HfZr2NbO8 in Pmm2, -1% biaxial strain in the (001) plane by PBEsol -> first-shell Hf bond distance (max.) 2.053 angstrom, (001) out-of-plane strain 0.496 %
Fe4Co3Ni in I4/mmm by PBE -> polycrystalline transverse sound velocity 2.809 km s⁻¹, θD^el 415.8 K
In2GaAlO6 in P-6m2 by PBE -> G_Hill 79.43 GPa, polycrystalline Young's modulus (Hill) 207.0 GPa, elastic constant C11 268.1 GPa, elastic constant C12 136.3 GPa, elastic constant C13 122.8 GPa
TiO2(B), +1.5% biaxial strain in the (001) plane by GFN1-xTB (tight binding) -> calculated bandgap energy 2.1 eV; vs experiment: TiO2 (TiO2 (B), C2/m): band gap = 3.0 eV (n-type)